Simulation summary

According to rev-vdW-DF2, AlH adsorbed on Al/Ni-terminated NiAl(110) has a nearest-neighbour Al_ads–Ni_surf distance of 2.37 Å, a shortest Al(adsorbate)–Al(surface) bond length of 2.79 Å and an Al–H bond length in the adsorbate of 1.59 Å.